Calculated properties

SrTiO3 (amorphous), reaction Ti-O + NH3 → Ti-NH2 + H-O of one molecule with one Ti-O bond, at one 1.92 Å bond picked as typical, with the attacked Ti bonded to 5 O, and the leaving O to 3 Ti and 2 Sr at angles of 84°, 92°, 102° and 114° to the bond, in the product
functional: r2SCAN+rVV10
remark: a learned potential made the glass; other bonds change too; the attacked bond doesn't fully break
partial charge of the attacked titanium from Bader analysis: 2.27 e
net atomic charge of the leaving O from Bader analysis: -1.34 e
q_Bader(N of the molecule): -1.48 e
AIM charge on the hydrogen atom being transferred: 0.65 e